the gas-phase dissociation BH2(SiMe3) → BH2 + SiMe3 was studied in B2GP-PLYP-D3(BJ)//ωB97X-D3(BJ) (remark: not checked against measurements), where its BDE(0 K) equals 3.62 eV.

Within PBE0-D3(BJ), the gas-phase reaction Sn(tBu)(NMe2)3 + HF → SnF(NMe2)3 + isobutane is found to have a magnitude of the imaginary frequency at the transition state of 1129 cm⁻¹, a breaking F-H bond length in the transition state of 1.179 Å, a breaking Sn-C bond length in the transition state of 2.485 Å, a d(C-H) of the forming bond in the transition state of 1.404 Å and a d(Sn-F) of the forming bond in the transition state of 2.304 Å.

Within r2SCAN, an ordered alloy with Mg substituting for 1 of 8 Al atoms in AlN (space group P63mc) (wurtzite structure, neutral Al7MgN8 cell of symmetry P3m1, in tension along [0001], other stresses relaxed) is found to have a lateral strain ε_lat parallel to [2-1-10] at 1% axial extension of -0.2 %, a lateral strain ε_lat parallel to [2-1-10] at 2.5% axial extension of -0.5 %, a lateral strain ε_lat parallel to [2-1-10] at 5% axial extension of -1.0 %, a lateral strain ε_lat parallel to [2-1-10] at 7.5% axial extension of -1.3 %, a lateral strain ε_lat parallel to [2-1-10] at 10% axial extension of -1.5 % and a lateral strain ε_lat parallel to [2-1-10] at 12.5% axial extension of -1.7 %.

The reaction Al(NH3)2* + 3 F* → Al vacancy + AlF3(NH3)2(g) at a top Al atom (originally bonded to 5 F) on α-AlF3(01-12) at its fivefold site (1.92 nm² cell) was studied in ωB97M-V//r2SCAN+rVV10 (remark: not checked against measurements; a state may be metastable), where its etch product desorption energy equals 4.81 eV.